Q: What does DFT (PBEsol) give for orthorhombic Ga$_3$Al$_2$P$_3$As$_2$ (space group Imm2) (remark: without LO-TO splitting)?
A: The highest Γ-point phonon frequency is 435 cm^-1.

Task: estimate the SevenNet-0 (machine-learned potential) result for orthorhombic Fe$_5$Ni (space group Cmmm) (remark: without LO-TO splitting).
Answer: highest Γ-point phonon frequency 271 cm^-1

Task: estimate the DFT (PBE) result for orthorhombic Ru$_2$PAs (space group Pmc2$_1$) (remark: without LO-TO splitting).
Answer: highest Γ-point phonon frequency 438 cm^-1

Task: estimate the DFT-LDA result for orthorhombic PtPdSi$_2$ (space group Pmc2$_1$) (remark: without LO-TO splitting).
Answer: highest Γ-point phonon frequency 401 cm^-1

Q: What does DFT (PBEsol) give for orthorhombic PdNiGeSi (space group Pmm2) (remark: without LO-TO splitting)?
A: The highest Γ-point phonon frequency is 297 cm^-1.

Q: What does DFT-LDA give for rhombohedral TlBiSeTe (space group R3m) (remark: without LO-TO splitting)?
A: The highest Γ-point phonon frequency is 126 cm^-1.

Task: estimate the PET-OMat-S (machine-learned potential) result for orthorhombic KMnFeAs$_2$ (space group Cmme) (remark: without LO-TO splitting).
Answer: highest Γ-point phonon frequency 294 cm^-1

Task: estimate the MACE-MPA-0 (machine-learned potential) result for tetragonal ThCo$_2$As$_2$ (space group P4/nmm) (remark: without LO-TO splitting).
Answer: highest Γ-point phonon frequency 254 cm^-1

Q: What does MACE-MPA-0 (machine-learned potential) give for tetragonal TaNbW$_3$ (space group I4mm) (remark: without LO-TO splitting)?
A: The highest Γ-point phonon frequency is 237 cm^-1.

Task: estimate the PET-OMat-S (machine-learned potential) result for rhombohedral InVC$_2$ (space group R3m) (remark: without LO-TO splitting).
Answer: highest Γ-point phonon frequency 812 cm^-1

Q: What does PET-OMat-S (machine-learned potential) give for orthorhombic NbRu$_3$Al$_2$ (space group Cmmm) (remark: without LO-TO splitting)?
A: The highest Γ-point phonon frequency is 329 cm^-1.

Task: estimate the DFT (PBE) result for hexagonal W$_2$AlN (space group P6$_3$/mmc) (remark: without LO-TO splitting).
Answer: highest Γ-point phonon frequency 577 cm^-1